Calculated properties

| Crystal | Symmetry | System | Method | Remark | Smallest nearest-neighbour separation between iridium atoms [Å] | Closest Ir···Al contact [Å] | Smallest nearest-neighbour separation between aluminum atoms [Å] |
|---|---|---|---|---|---|---|---|
| Al3Ir | P6_3/mmc | randomly placed Ir atoms on Al sites, 6.2 defects per 100 lattice sites, i.e. 8% of the Al sublattice | DFT (PBEsol) | the perfect host distorts too; many defects may have changed form on relaxing | 2.56 | 2.33 | 2.54 |